Compound, Case, Functional, Remark, "Stable defect charge at EF − EV = 0, with EV that of a-Al2O3 [e]", Most stable charge state when EF lies at the CBM of a-Al2O3 [e]
an O vacancy with added F near the interface of amorphous Al2O3 on amorphous SiO2, 1.7 Å into the amorphous SiO2 from interface 1, TASK, one site in one model; shallow levels aren't counted; includes a wider rearrangement of the stack, 1, -1